Simulation summary

| Formula | Symmetry | Functional | Remark | Elastic stiffness constant C11 [GPa] | Elastic stiffness constant C12 [GPa] | Elastic stiffness constant C44 [GPa] |
|---|---|---|---|---|---|---|
| Cu1 V1 | #221 | DFT (PBEsol) | doubtful: the cell is unstable against strain in DFT | 173.3 | 195.0 | 90.83 |